Computed values

At the r²SCAN level, Ba2Ga3Ge4In in P-4m2 shows a Ga 4s PDOS per atom integrated over occupied states of 1.2, a normalized first moment of the occupied Ga 4s projected density of states about EF of -6.52 eV, a Ga 4p PDOS per atom integrated over occupied states of 2.1, a normalized first moment of the occupied Ga 4p projected density of states about EF of -4.13 eV, a Ge 4s PDOS per atom integrated over occupied states of 1.4 and a normalized first moment of the occupied Ge 4s projected density of states about EF of -8.54 eV.